DFT results

crystal, system, method, remark, initial-state Zn 1s binding-energy shift (relative to its element's mean in the defect-free film) [eV], initial-state Zn 1s binding-energy shift (relative to the same atom without the defect) [eV]
low-density amorphous structure of InGaZnO4 at 4.75 grams per cubic centimetre, "Zn atom (neighbours O at 1.89, 1.90 and 1.97 Å; H at 1.84 Å; nearest metal Zn at 2.80 Å; 1.84 Å from the defect) at an O vacancy holding two H (charge +2; as one H on metal and a hydroxyl; the missing O was bonded to 1 In and 3 Zn; nearest metals Zn at 1.9 Å, In at 1.9 Å, Zn at 2.0 Å, Zn at 3.1 Å and Zn at 3.2 Å)", r²SCAN, "not checked against measurements; a learned potential made the glass; without the cell's charged background, about 0.2 eV higher per unit of positive charge; with the core hole its sign may differ", 0.37, 0.78